Computed values

[r2SCAN] RuAl (CsCl structure) Σ3 (111)[1-10] STGB containing S substituted for Ru, solute coverage 6.49 atoms/nm² (remark: the solute changed the boundary's structure): d_min(S-Ru) = 2.26 Å, d_min(S-Al) = 2.42 Å, QTAIM (Bader) atomic charge of the S solute = -1.22 e, segregation-induced normal expansion of the grain boundary, relative to the undecorated boundary = 0.74 Å
[r2SCAN] interstitially dissolved sulfur at the asymmetric 70° boundary between (10 -6 -4 1) and (8 -6 -2 -9) facing planes in hcp ruthenium, position 40 in the MLIP stability order of 76 sites (most stable = 1), coverage of 0.99 solute atoms per nm²: d_min(S-Ru) = 2.12 Å, QTAIM (Bader) atomic charge of the S solute = -0.54 e, Voronoi cell volume of the S solute = 11.5 Å³